DFT results

| Crystal | Space group | System | Method | Remark | Result |
|---|---|---|---|---|---|
| alpha-Al2O3 | R-3c | Mo on Al's site, charge +2, spin 1/2, about C1 symmetry, nucleus: O with 3 Al at 1.89 to 2.06 Å and 1 Mo at 1.90 Å, 1.9 Å from the atom with the most spin | HSE | - | isotropic ¹⁷O hyperfine coupling a -1.85 MHz; axial ¹⁷O hyperfine coupling b (A∥ = a + 2b) -10.6 MHz; quadrupole coupling eQVzz/h of ¹⁷O -2.01 MHz; field-gradient asymmetry η 0.77; net spin on the atom (in its Voronoi cell) 0.059 electrons; net p spin on the atom (in its PAW sphere) 0.029 electrons |
| hafnium oxide (HfO₂) | Pca2₁ | fluorine dopant on an oxygen site paired with a lanthanum dopant on a hafnium site, charge -1, spin 1/2, on the O site with 3 Hf at a mean 2.10 Å, about C1 symmetry, nucleus: O with 4 Hf at 2.12 to 2.22 Å, 2.12 Å from the atom with the most spin | r2SCAN on HSE06 geometries | this charge is never the stable one; the electron may be partly the host's own; in a test radical the isotropic part was over 25% off the all-electron value | isotropic ¹⁷O hyperfine coupling a -16.4 MHz; axial ¹⁷O hyperfine coupling b (A∥ = a + 2b) -7.50 MHz |
| zircon-type ZrSiO₄ | - | hydrogen interstitial paired with the hydrogen interstitial, charge -1, spin 1/2, about C1 symmetry, nucleus: O with 1 Si at 1.61 Å and 2 Zr at 2.18 to 2.27 Å, 2.27 Å from the atom with the most spin | PBEsol on HSE06 geometries | this charge is never the stable one | isotropic ¹⁷O hyperfine coupling a 3.07 MHz; axial ¹⁷O hyperfine coupling b (A∥ = a + 2b) -1.51 MHz; quadrupole coupling eQVzz/h of ¹⁷O 2.94 MHz; net spin on the atom (in its Voronoi cell) 0.018 electrons |
| HfZrO4 | Pc | Fe on Hf's site, polar orthorhombic phase, Hf and Zr in alternate (001) planes, charge +1, spin 5/2, about C1 symmetry, nucleus: O with 2 Hf at 2.02 to 2.21 Å and 1 Zr at 2.16 Å, 4.0 Å from the atom with the most spin | r2SCAN on HSE06 geometries | a lower, rearranged state exists; in a test radical the isotropic part was over 25% off the all-electron value | isotropic ¹⁷O hyperfine coupling a -3.79 MHz; axial ¹⁷O hyperfine coupling b (A∥ = a + 2b) -3.33 MHz |
| monoclinic Ga₂O₃ | - | aluminum dopant on a gallium site paired with a calcium dopant on a gallium site, charge +1, spin 1, on the Ga site with 6 O at a mean 2.00 Å and the Ga site with 6 O at a mean 2.00 Å, about C1 symmetry, nucleus: O with 2 Ga at 1.87 to 1.88 Å and 1 Al at 1.90 Å, 5.41 Å from the atom with the most spin | r2SCAN on HSE06 geometries | in a test radical the isotropic part was over 25% off the all-electron value | isotropic ¹⁷O hyperfine coupling a -10.4 MHz; axial ¹⁷O hyperfine coupling b (A∥ = a + 2b) -9.37 MHz |
| cubic Y₂O₃ | Ia-3 | aluminum dopant on an yttrium site, charge +1, spin 1/2, on the Y site with 6 O at a mean 2.28 Å, about C1 symmetry, nucleus: O with 3 Y at 2.23 to 2.34 Å, with the most spin | DD-PBE0 on HSE06 geometries | - | isotropic ¹⁷O hyperfine coupling a -43.2 MHz; axial ¹⁷O hyperfine coupling b (A∥ = a + 2b) -122 MHz; quadrupole coupling eQVzz/h of ¹⁷O -14.7 MHz; net spin on the atom (in its Voronoi cell) 0.824 electrons |
| monoclinic ZrO₂ | P2₁/c | scandium dopant on a zirconium site paired with the hydrogen interstitial, charge +1, spin 1/2, about C1 symmetry, nucleus: O with 1 H at 1.85 Å, 2 Zr at 2.07 to 2.20 Å and 1 Sc at 2.11 Å, 2.68 Å from the atom with the most spin | HSE | a lower, rearranged state exists | isotropic ¹⁷O hyperfine coupling a -15.1 MHz; axial ¹⁷O hyperfine coupling b (A∥ = a + 2b) -12.6 MHz; quadrupole coupling eQVzz/h of ¹⁷O -1.21 MHz; field-gradient asymmetry η 0.25; net spin on the atom (in its Voronoi cell) 0.074 electrons; net s spin on the atom (in its PAW sphere) 0.002 electrons |
| MgO | Fm-3m | N on O's site next to N on O's site, charge -1, spin 1/2, about D2h symmetry, nucleus: O with 6 Mg at 2.10 to 2.13 Å, 3.01 Å from the atom with the most spin, mean of 2 alike | PBEsol on HSE06 geometries | - | isotropic ¹⁷O hyperfine coupling a -6.08 MHz; axial ¹⁷O hyperfine coupling b (A∥ = a + 2b) -4.09 MHz; quadrupole coupling eQVzz/h of ¹⁷O -0.29 MHz; net spin on the atom (in its Voronoi cell) 0.025 electrons |
| quartz (SiO₂) | P3₂21 | sulfur dopant on an oxygen site paired with the fluorine interstitial, charge 0, spin 1/2, about C1 symmetry, nucleus: O with 2 Si at 1.61 to 1.62 Å, 2.89 Å from the atom with the most spin | PBEsol on HSE06 geometries | - | isotropic ¹⁷O hyperfine coupling a -7.82 MHz; axial ¹⁷O hyperfine coupling b (A∥ = a + 2b) -6.97 MHz; quadrupole coupling eQVzz/h of ¹⁷O -4.62 MHz; net spin on the atom (in its Voronoi cell) 0.044 electrons |
| bixbyite In₂O₃ | - | iridium dopant on an indium site, charge +1, spin 1/2, on the In site with 6 O at a mean 2.18 Å, about Ci symmetry, nucleus: O with 1 Ir at 2.01 Å and 3 In at 2.21 to 2.29 Å, 2.01 Å from the atom with the most spin, mean of 2 alike | HSE | - | isotropic ¹⁷O hyperfine coupling a -2.29 MHz; axial ¹⁷O hyperfine coupling b (A∥ = a + 2b) -7.31 MHz; quadrupole coupling eQVzz/h of ¹⁷O -4.28 MHz; field-gradient asymmetry η 0.68; net spin on the atom (in its Voronoi cell) 0.043 electrons; net p spin on the atom (in its PAW sphere) 0.024 electrons |
| A-La₂O₃ | - | nitrogen dopant on an oxygen site paired with a nitrogen dopant on an oxygen site, charge -1, spin 1/2, on the O site with 6 La at a mean 2.73 Å and the O site with 4 La at a mean 2.39 Å, about Cs symmetry, nucleus: O with 4 La at 2.37 to 2.45 Å, 3.07 Å from the atom with the most spin | r2SCAN on HSE06 geometries | this charge is never the stable one; in a test radical the isotropic part was over 25% off the all-electron value | isotropic ¹⁷O hyperfine coupling a -4.39 MHz; axial ¹⁷O hyperfine coupling b (A∥ = a + 2b) -3.50 MHz |
| zinc oxide (ZnO) | - | sulfur dopant on an oxygen site, charge +1, spin 1/2, about C1 symmetry, nucleus: O with 4 Zn at 1.96 to 1.98 Å, 3.24 Å from the atom with the most spin | DD-PBE0 on HSE06 geometries | this charge is never the stable one; not fully relaxed; probably depends on the cell's size; sensitive to the k-mesh; rough, as it's sensitive to the k-mesh | isotropic ¹⁷O hyperfine coupling a -2.15 MHz; axial ¹⁷O hyperfine coupling b (A∥ = a + 2b) -5.52 MHz |
| BN | F-43m | oxygen dopant on a nitrogen site paired with a sulfur dopant on a nitrogen site, charge +1, spin 1/2, about Cs symmetry, nucleus: O with 3 B at 1.54 to 1.55 Å, part of the defect, 2.11 Å from the atom with the most spin | r2SCAN on HSE06 geometries | this charge is never the stable one; in a test radical the isotropic part was over 25% off the all-electron value | isotropic ¹⁷O hyperfine coupling a -200 MHz; axial ¹⁷O hyperfine coupling b (A∥ = a + 2b) -9.51 MHz |
| zircon-type HfSiO₄ | - | yttrium dopant on a hafnium site paired with an yttrium dopant on a hafnium site, charge 0, spin 1, about C2h symmetry, nucleus: O with 1 Si at 1.61 Å, 1 Y at 2.20 Å and 1 Hf at 2.23 Å, 2.91 Å from the atom with the most spin, mean of 4 alike | PBEsol on HSE06 geometries | - | isotropic ¹⁷O hyperfine coupling a -1.60 MHz; axial ¹⁷O hyperfine coupling b (A∥ = a + 2b) -3.50 MHz; net spin on the atom (in its Voronoi cell) 0.046 electrons |
| alpha-quartz GeO₂ | P3₁21 | aluminum dopant on a germanium site paired with a hafnium dopant on a germanium site, charge 0, spin 1/2, about C1 symmetry, nucleus: O with 1 Ge at 1.74 Å and 1 Al at 1.75 Å, 2.46 Å from the atom with the most spin | r2SCAN on HSE06 geometries | HSE06, which gave the structure, may spread the hole too far; in a test radical the isotropic part was over 25% off the all-electron value | isotropic ¹⁷O hyperfine coupling a -41.3 MHz; axial ¹⁷O hyperfine coupling b (A∥ = a + 2b) -46.5 MHz |
| gallium phosphide (GaP) | - | magnesium dopant on a gallium site paired with an oxygen dopant on a phosphorus site, charge -1, spin 1/2, about Cs symmetry, nucleus: O with 2 Ga at 1.94 Å and 1 Mg at 2.00 Å, part of the defect, 2.89 Å from the atom with the most spin | PBEsol on HSE06 geometries | - | isotropic ¹⁷O hyperfine coupling a -132 MHz; axial ¹⁷O hyperfine coupling b (A∥ = a + 2b) -7.64 MHz; quadrupole coupling eQVzz/h of ¹⁷O -5.01 MHz; net spin on the atom (in its Voronoi cell) 0.093 electrons |